PBEsol run on α-cristobalite SiO2(101) with 4.9 single silanols per nm², band of the O-H stretch of weakly hydrogen-bonded OH bonded to Hf and Si (one mode per cell) at the reacting site after the step Al-O-H* + HfCl4 → Al-O-HfCl3* + HCl (earlier: AlMe3 monomer binds at O-H and loses Me as CH4, then H2O replaces the grafted group's Me with OH, releasing CH4 (twice)), 1.6 nm² cell (remark: such values missed their lab check in r2SCAN+rVV10; the product may have lower forms) finished: harmonic wavenumber = 3199 cm-1